Calculated properties

crystal  symmetry  method  result
GaZnAu3Cu  P2_1/m  r2SCAN  bare intraband plasma frequency ħω_p 6.31 eV; minimum Drude plasma frequency over polarization directions 6.12 eV; plasmonic FOM (−Re ε/Im ε) at 633 nm 1.0; solar absorptance at zero transmittance 24 %; daylight transmittance of a 10 nm film 24 %; hyperbolic spectral bandwidth Δ(ħω) 0.00 eV
AuCoSb2  P-3m1  r2SCAN  bare intraband plasma frequency ħω_p 5.35 eV; minimum Drude plasma frequency over polarization directions 4.11 eV; energy of the lowest plasmon mode 15.98 eV; plasmonic FOM (−Re ε/Im ε) at 633 nm 0.11; solar absorptance at zero transmittance 40 %; daylight transmittance of a 10 nm film 24 %
Ag2Ba4O  I4/mmm  r2SCAN  bare intraband plasma frequency ħω_p 2.41 eV; minimum Drude plasma frequency over polarization directions 1.76 eV; energy of the lowest plasmon mode 2.23 eV; width of the transparent region above the plasmon frequency 0.00 eV; plasmonic FOM (−Re ε/Im ε) at 633 nm 0.24; solar absorptance at zero transmittance 50 %
In4Pt4Sc3  Immm  r2SCAN  bare intraband plasma frequency ħω_p 3.77 eV; minimum Drude plasma frequency over polarization directions 2.75 eV; energy of the lowest plasmon mode 11.64 eV; plasmonic FOM (−Re ε/Im ε) at 633 nm 0.38; solar absorptance at zero transmittance 38 %; daylight transmittance of a 10 nm film 27 %
Au2PdZr  Pmmn  r2SCAN  bare intraband plasma frequency ħω_p 4.14 eV; minimum Drude plasma frequency over polarization directions 3.22 eV; energy of the lowest plasmon mode 10.68 eV; solar absorptance at zero transmittance 46 %; daylight transmittance of a 10 nm film 30 %; hyperbolic spectral bandwidth Δ(ħω) 0.00 eV
Ga5InMg7  Imm2  r2SCAN  bare intraband plasma frequency ħω_p 5.86 eV; minimum Drude plasma frequency over polarization directions 4.55 eV; energy of the lowest plasmon mode 12.43 eV; plasmonic FOM (−Re ε/Im ε) at 633 nm 1.7; solar absorptance at zero transmittance 15 %; daylight transmittance of a 10 nm film 16 %
YZrCu  C2/m  r2SCAN  bare intraband plasma frequency ħω_p 2.59 eV; minimum Drude plasma frequency over polarization directions 1.97 eV; energy of the lowest plasmon mode 13.68 eV; plasmonic FOM (−Re ε/Im ε) at 633 nm 0.29; solar absorptance at zero transmittance 39 %; daylight transmittance of a 10 nm film 23 %
Ba2La4Sb3O2  I4/mmm  r²SCAN+rVV10  bare intraband plasma frequency ħω_p 2.38 eV; minimum Drude plasma frequency over polarization directions 0.26 eV; energy of the lowest plasmon mode 10.93 eV; solar absorptance at zero transmittance 66 %; daylight transmittance of a 10 nm film 56 %; hyperbolic spectral bandwidth Δ(ħω) 0.05 eV
Bi2Pt2Pd7  Imm2  r2SCAN  bare intraband plasma frequency ħω_p 3.46 eV; minimum Drude plasma frequency over polarization directions 3.17 eV; plasmonic FOM (−Re ε/Im ε) at 633 nm 0.51; solar absorptance at zero transmittance 32 %; daylight transmittance of a 10 nm film 22 %; hyperbolic spectral bandwidth Δ(ħω) 0.00 eV
L11 PdAg  R-3m  r2SCAN  bare intraband plasma frequency ħω_p 6.45 eV; minimum Drude plasma frequency over polarization directions 6.08 eV; plasmonic FOM (−Re ε/Im ε) at 633 nm 0.45; solar absorptance at zero transmittance 34 %; daylight transmittance of a 10 nm film 30 %; hyperbolic spectral bandwidth Δ(ħω) 0.00 eV
Be2AuPt3  P4/mmm  r2SCAN  bare intraband plasma frequency ħω_p 6.47 eV; minimum Drude plasma frequency over polarization directions 5.52 eV; energy of the lowest plasmon mode 23.31 eV; plasmonic FOM (−Re ε/Im ε) at 633 nm 0.48; solar absorptance at zero transmittance 35 %; daylight transmittance of a 10 nm film 25 %
InNi2As  Pbcm  r2SCAN  bare intraband plasma frequency ħω_p 4.61 eV; minimum Drude plasma frequency over polarization directions 4.22 eV; energy of the lowest plasmon mode 15.92 eV; plasmonic FOM (−Re ε/Im ε) at 633 nm 0.32; solar absorptance at zero transmittance 37 %; daylight transmittance of a 10 nm film 31 %
AuHf2P  R-3m  r2SCAN  bare intraband plasma frequency ħω_p 3.38 eV; minimum Drude plasma frequency over polarization directions 2.99 eV; energy of the lowest plasmon mode 13.99 eV; plasmonic FOM (−Re ε/Im ε) at 633 nm 0.15; solar absorptance at zero transmittance 44 %; daylight transmittance of a 10 nm film 29 %
Sn3Ir2RhY3  P-62m  r2SCAN  bare intraband plasma frequency ħω_p 3.56 eV; minimum Drude plasma frequency over polarization directions 2.81 eV; energy of the lowest plasmon mode 14.90 eV; solar absorptance at zero transmittance 50 %; daylight transmittance of a 10 nm film 25 %; hyperbolic spectral bandwidth Δ(ħω) 0.00 eV
GaMgGe  R-3m  r2SCAN  bare intraband plasma frequency ħω_p 4.83 eV; minimum Drude plasma frequency over polarization directions 2.96 eV; energy of the lowest plasmon mode 13.93 eV; solar absorptance at zero transmittance 39 %; daylight transmittance of a 10 nm film 13 %; hyperbolic spectral bandwidth Δ(ħω) 0.00 eV
CaCuGaGe2  I-4m2  r2SCAN  bare intraband plasma frequency ħω_p 3.54 eV; minimum Drude plasma frequency over polarization directions 3.12 eV; energy of the lowest plasmon mode 14.54 eV; solar absorptance at zero transmittance 45 %; daylight transmittance of a 10 nm film 16 %; hyperbolic spectral bandwidth Δ(ħω) 0.00 eV